DFT results

Formula; Symmetry; System; Theory; Remark; Result
trigonal NbTiCrN₃; P3m1, #156; (0001) biaxial strain, ε = -3%; DFT-PBE; doubtful; "DOS near EF (about ±0.4 eV) 0.445 states/eV per atom; elastic strain energy 27.34 meV/atom"
RuCo2NiSi8; Cm; at 8 GPa; DFT (LDA); -; DOS near EF (about ±0.4 eV) 0.332 states/eV per atom
Hf2SnNbO8; Amm2; -; PW91; doubtful; DOS near EF (about ±0.4 eV) 0.219 states/eV per atom
tetragonal ZnPdMn₂; P4/mmm, #123; -; DFT-r2SCAN; -; "DOS near EF (about ±0.4 eV) 0.475 states/eV per atom; highest spin magnetic moment among all atomic sites 4.150 μ_B"